Computed values

With r2SCAN, we obtain for a CoAl6(1 0 0) slab [Cmcm] (spin polarisation off) a surface formation energy of 1.08 J m-2.

Calculations on CaVO2 [C2/m] with r2SCAN+U yield an average volume per atom of 11.7 Å³ per atom.

With r2SCAN, we obtain for a Cd2ZnSe2S(1 0 0) slab [Imm2] an ionization energy of 5.99 eV.

Calculations on LiSi2P3 [Cc] with HSE06 with spin-orbit coupling yield an electron density-of-states effective mass on the n side of 0.42 mₑ and a calculated minimum direct gap minus fundamental gap of 0.08 eV.

Calculations on Al2SnTe [I-42d] with strained cells' stresses (r2SCAN+rVV10) yield a longitudinal modulus used as AMSET input of 83 GPa.

With anisotropic Eliashberg theory in r2SCAN, we obtain for ZrRhIn5 [P4/mmm] an anisotropic Migdal–Eliashberg critical temperature Tc (r²SCAN, SOC-corrected where applicable) of 0.7 K.

Calculations on a ScRhGa3(1 0 1) slab [Pnma] with r2SCAN yield an electron work function of 3.98 eV.

When CuAlTe2 (I-42d) is measured, the refractive index is 3.3 (chalcopyrite). Calculations on copper aluminium ditelluride [I-42d] with HSE06, on the structure from r2SCAN, of the electrons alone, at long wavelengths yield a birefringence Δn calculated with HSE06 of 0.003 and a n_HSE06 of 2.794.